Simulation summary

crystal; symmetry; system; method; remark; result
La3CuGe3; Imm2; -3% biaxial strain in the (001) plane; r2SCAN meta-GGA; -; "cell length a 4.066 Å; lattice parameter b 4.334 Å; lattice constant c 19.04 Å; ρ 6.910 g/cm3; mean nearest-neighbour (NN) spacing 2.727 Å; d_min(Ge–first shell) 2.378 Å"
Sn3Ge5; P-4m2, #115; -1.5% biaxial strain in the (110) plane; HISS; doubtful; computed minimum direct band gap 0.369 eV